Computed values

When Zn2Fe3VO8 (C2/m, monoclinic) is calculated with r²SCAN+U, the formation energy is -1.86 eV atom⁻¹. We ran r²SCAN+rVV10 on La6As2TeSe3 (C2/m) and found that its formation energy is -2.08 eV atom⁻¹. When RbKZrO3 (C2/c, monoclinic) is calculated with DFT (r2SCAN), the formation energy is -2.67 eV atom⁻¹. We ran r²SCAN+U+rVV10 on RbCaMnCl5 (C2/c) and found that its formation energy is -2.18 eV atom⁻¹. We ran DFT (r2SCAN) on Hf2Pd9Cu (P4/mmm, tetragonal) and found that its formation energy is -0.62 eV atom⁻¹. We ran DFT (r2SCAN) on Lu3Ru2Cu (P4/mmm, tetragonal) and found that its formation energy is -0.45 eV atom⁻¹. When Y6Bi3As2Te (C2/m, monoclinic) is calculated with r²SCAN+rVV10, the formation energy is -1.44 eV atom⁻¹. We ran r²SCAN+U on BiFeVO5 (P-1, triclinic) and found that its formation energy is -1.92 eV atom⁻¹.